First-principles data

- Cu2MnZn6 (C2/m), (010) face, film thickness 5.7 Å: r²SCAN (remark: not the ground state) surface energy σ 1.29 J m-2